DFT results

Bi2Cs2Rb2Zn (No. 166), temp. 300 K / r²SCAN+rVV10 / upper cut-off frequency enclosing 50% of the integrated spectral thermal conductivity κ(ω) for 100 nm grains 20 cm^-1 / upper cut-off frequency enclosing 90% of the integrated spectral thermal conductivity κ(ω) for 100 nm grains 42 cm^-1